Simulation summary

Compound	Case	Theory	Remark	E(+2/0) − E_V in bixbyite In2O3 [eV]
O vacancy in the near-interface region of amorphous Al2O3 on (001)-oriented bixbyite In2O3	at a depth of 1.9 Å in amorphous Al2O3 from interface 1, 3-fold coordinated by Al	HISS	one site in one model; one charge is only metastable; includes a wider rearrangement of the stack; not converged with the cell's size; a lower structure may be missing; the same calculation in HSE06 missed its lab check	5.11